Computed values

Task: estimate the r2SCAN result for NiRu$_{2}$Al$_{3}$ in P-3m1, no. 164 (remark: doubtful: it includes the strain energy of another functional's geometry).
Answer: formation energy referenced to the Pm-3m phases of RuAl and NiAl -74.01 meV/atom